Calculated properties

Formula  Space group  Case  Functional  Result
CuAuTlP2  Cmcm  (110) surface, slab: large  r2SCAN meta-GGA  adsorption energy of H by r2SCAN -0.18 eV; adsorption energy of CO by r2SCAN -0.57 eV; adsorption energy of H less that of CO by r2SCAN 0.39 eV
NiAu$_2$Tl$_3$Bi$_3$  P$\bar{6}$2m  -  r2SCAN meta-GGA  formation energy 0.01 eV per atom